| Crystal | System | Method | Remark | Quadrupole coupling C_Q of ¹¹⁵In [MHz] |
|---|---|---|---|---|
| amorphous InGaZnO4 (cooled at 3 K/ps) | In atom (bonded to 5 O; 2.97 Å from the defect) at an O vacancy holding one H (charge -1; as H on metal; the missing O was bonded to 1 In, 1 Ga and 2 Zn; nearest metals Ga at 1.2 Å, Ga at 1.7 Å, Ga at 2.8 Å, Zn at 3.0 Å and In at 3.3 Å) | LAK on r2SCAN geometries | such values missed their lab check, which had only other elements; a learned potential made the glass; it may ionize in a larger cell; metals trap two of the electrons, and in HSE06 such forms are almost never as stable as charge +1 | -132 |